{"compound": "ordered Rb₀.₈₇₅Na₀.₁₂₅Si", "space_group": "Pa-3", "system": "at 300 K", "method": "r²SCAN", "size of cubic forces relative to harmonic forces in per cent for classical thermal motion": 22, "percent 4-phonon contribution to τ⁻¹ of heat-carrying phonons": 16, "percentage contribution of tunneling to thermal conductivity": 51}
{"compound": "AgPd2(PO4)2", "space_group": "Fddd", "system": "at 300 K", "method": "r²SCAN", "size of cubic forces relative to harmonic forces in per cent for classical thermal motion": 14, "percent 4-phonon contribution to τ⁻¹ of heat-carrying phonons": 12, "percentage contribution of tunneling to thermal conductivity": 8}
{"compound": "In1 Se3 Y1", "space_group": "P3m1", "system": "at 300 K", "method": "r²SCAN+rVV10", "size of cubic forces relative to harmonic forces in per cent for classical thermal motion": 20, "percent 4-phonon contribution to τ⁻¹ of heat-carrying phonons": 10, "percentage contribution of tunneling to thermal conductivity": 1}
{"compound": "M'-HoTaO₄", "system": "at 600 K", "method": "r²SCAN", "size of cubic forces relative to harmonic forces in per cent for classical thermal motion": 20, "percent 4-phonon contribution to τ⁻¹ of heat-carrying phonons": 9, "percentage contribution of tunneling to thermal conductivity": 14}
{"compound": "melilite-type Gd₂Be₂GeO₇", "system": "at 300 K", "method": "r²SCAN", "size of cubic forces relative to harmonic forces in per cent for classical thermal motion": 15, "percent 4-phonon contribution to τ⁻¹ of heat-carrying phonons": 6, "percentage contribution of tunneling to thermal conductivity": 7}
{"compound": "O11 Se2 V2", "space_group": "C2/c", "system": "at 300 K", "method": "r²SCAN", "size of cubic forces relative to harmonic forces in per cent for classical thermal motion": 15, "percent 4-phonon contribution to τ⁻¹ of heat-carrying phonons": 11, "percentage contribution of tunneling to thermal conductivity": 15}
{"compound": "Na2BeSe2", "space_group": "Ibam", "system": "at 300 K", "method": "r²SCAN", "size of cubic forces relative to harmonic forces in per cent for classical thermal motion": 24, "percent 4-phonon contribution to τ⁻¹ of heat-carrying phonons": 13, "percentage contribution of tunneling to thermal conductivity": 9}
{"compound": "hexagonal NiSe", "space_group": "P6₃/mmc", "system": "at 300 K", "method": "r²SCAN", "size of cubic forces relative to harmonic forces in per cent for classical thermal motion": 20, "percent 4-phonon contribution to τ⁻¹ of heat-carrying phonons": 15, "percentage contribution of tunneling to thermal conductivity": 3}